Simulation summary

With GAM, we obtain for a neutral Mg vacancy in MgScPd4Sn2 [R-3m] (32-atom cell) a near-Fermi-level density of states (DOS, window half-width ≈ 0.4 eV) of 0.476 states/eV per atom. With PBEsol, we obtain for a neutral Zn self-interstitial (Zn$_{\mathrm{i}}$) in triclinic ZnInGaSe$_{3}$Te [P1, triclinic] (35 atoms per supercell, pure elements as reference) a defect formation energy of 1.5 eV.